DFT results

Crystal; Symmetry; Case; Theory; Result
(101)-oriented La2Pd2Al surface; #15; -; DFT (r2SCAN); surface energy γ 0.99 J m-2
(100)-oriented ordered Hg0.75Cd0.25Te surface; #215; another cut; r2SCAN+rVV10; surface energy γ 0.59 J m-2
(101)-oriented Ta2Cr2C3 surface; #12; -; DFT (r2SCAN); surface energy γ 2.03 J m-2
LuCuW2O8; #13; -; DFT (r2SCAN); "mass density 8.52 g cm⁻³; energy relative to competing phases 5 meV per atom; cohesive energy E_c 6.36 eV per atom"
Zn12CrW11O48; #5; no spin; r2SCANh; formation energy -2.08 eV per atom
Cu2ZnSiSeS3; #1; -; r2SCAN+rVV10; "mass density 4.45 g cm⁻³; energy relative to competing phases 4 meV per atom; cohesive energy E_c 3.95 eV per atom"
Lu2ScNiC4; Immm; -; DFT (r2SCAN); "mass density 8.65 g cm⁻³; energy relative to competing phases 64 meV per atom; cohesive energy E_c 6.41 eV per atom; N(E_F) 0.25 per eV per atom"
CuMg3O4; #139; -; hybrid DFT (HSE06); calculated energy band gap 0.76 eV